First-principles data

With r²SCAN, we obtain for an O atom (bonded to 1 In, 1 Ga and 2 Zn; 3.99 Å from the defect) at interstitial H (charge +1; as a hydroxyl; nearest metals Zn at 2.4 Å, Zn at 2.5 Å, Zn at 2.7 Å, Ga at 2.9 Å and In at 2.9 Å) in amorphous indium gallium zinc oxide with an atomic ratio of In:Ga:Zn = 1:3:6 (remark: not checked against measurements; a learned potential made the glass; without the cell's charged background, about 0.2 eV higher per unit of positive charge; with the core hole its sign may differ) an initial-state O 1s binding-energy shift (relative to its element's mean in the defect-free film) of 0.18 eV and an initial-state O 1s binding-energy shift (relative to the same atom without the defect) of 0.17 eV. Calculations on an O atom (bonded to 2 In and 1 Zn; 3.67 Å from the defect) at an O vacancy holding one H (charge -1; as H on metal; the missing O was bonded to 1 In, 1 Ga and 2 Zn; nearest metals Zn at 1.7 Å, Ga at 2.0 Å, Zn at 2.3 Å, In at 2.5 Å and Zn at 3.2 Å) in InGaZnO4 in a low-density amorphous state at 4.75 g/cm³ with r²SCAN (remark: not checked against measurements; a learned potential made the glass; it may ionize in a larger cell; metals trap two of the electrons, and in HSE06 such forms are almost never as stable as charge +1; without the cell's charged background, about 0.2 eV higher per unit of positive charge; with the core hole its sign may differ) yield an initial-state O 1s binding-energy shift (relative to its element's mean in the defect-free film) of -0.19 eV and an initial-state O 1s binding-energy shift (relative to the same atom without the defect) of -0.09 eV. With r²SCAN, we obtain for an O atom (bonded to 2 In and 1 Ga; 3.23 Å from the defect) at an O vacancy (charge +2; the missing O was bonded to 2 In and 1 Ga; nearest metals In at 2.2 Å, In at 2.2 Å, Ga at 2.3 Å, Ga at 3.5 Å and Ga at 3.5 Å) in a-InGaO (In:Ga = 1:1) (remark: not checked against measurements; a learned potential made the glass; without the cell's charged background, about 0.2 eV higher per unit of positive charge; with the core hole its sign may differ) an initial-state O 1s binding-energy shift (relative to its element's mean in the defect-free film) of 0.12 eV and an initial-state O 1s binding-energy shift (relative to the same atom without the defect) of 0.28 eV. With r²SCAN, we obtain for an O atom (bonded to 4 Zn; 1.93 Å from the defect) at interstitial H (charge +1; as a hydroxyl; nearest metals Zn at 2.5 Å, Zn at 2.5 Å, Zn at 2.5 Å, Zn at 2.6 Å and Zn at 2.7 Å) in amorphous In-Zn oxide (In:Zn = 1:5) (remark: not checked against measurements; a learned potential made the glass; without the cell's charged background, about 0.2 eV higher per unit of positive charge; with the core hole its sign may differ) an initial-state O 1s binding-energy shift (relative to its element's mean in the defect-free film) of 0.56 eV and an initial-state O 1s binding-energy shift (relative to the same atom without the defect) of 0.23 eV.